First-principles data

According to rMS-RPBEl, triclinic Ir2RhS8 (P-1) (remark: doubtful: it includes the strain energy of another functional's geometry) has a formation energy of -0.18 eV per atom. According to DFT-PBEsol, orthorhombic Sc5Ga3N8 (Cmm2) has a formation energy of -1.33 eV per atom. According to SCAN, tetragonal PdGe3P4 (I-42m) (remark: doubtful: it includes the strain energy of another functional's geometry) has a formation energy of -0.11 eV per atom. At the r2SCAN-L level, tetragonal NbRh2Zn (I4/mmm) shows a formation energy of -0.54 eV per atom. According to SG4, monoclinic Sn2HfS4Se2 (C2/m) (remark: doubtful: it includes the strain energy of another functional's geometry) has a formation energy of -0.70 eV per atom. At the RPA@r2SCAN level, Au2NiSn (P4/mmm) (remark: doubtful: it includes the strain energy of another functional's geometry) shows a formation energy of 0.05 eV per atom. According to SevenNet-l3i5 (machine-learned potential), monoclinic Pb2ZrSnO6 (Pm) has a formation energy of -1.91 eV per atom. According to MS0, Hf3FeNi2 (P4/mmm) (remark: doubtful: it includes the strain energy of another functional's geometry) has a formation energy of -0.41 eV per atom. At the PET-OMat-S (machine-learned potential) level, Sc4GaC2Pb (P-6m2) shows a formation energy of -0.60 eV per atom. At the N12 level, δ-Lu6UO12 (remark: doubtful: it includes the strain energy of another functional's geometry) shows a formation energy of -3.47 eV per atom. At the rev-vdW-DF2 level, tetragonal Li2GeCl4 (I4/mmm) shows a formation energy of -1.31 eV per atom. According to MS2, cubic TaAu3 (Pm-3m) has a formation energy of 0.28 eV per atom. At the TPSS level, orthorhombic ScInO3 (Pmn21) (remark: doubtful: it includes the strain energy of another functional's geometry) shows a formation energy of -2.44 eV per atom. At the DFT (LDA) level, rhombohedral BaSrPCl (R3m) (remark: doubtful: it includes the strain energy of another functional's geometry) shows a formation energy of -1.76 eV per atom. According to r2SCAN+D3(BJ)-ATM, hexagonal Cu2AlGaO4 (P-6m2) has a formation energy of -1.90 eV per atom. At the SevenNet-l3i5 (machine-learned potential) level, trigonal Cd6S2SeTe3 (P3m1) shows a formation energy of -0.52 eV per atom.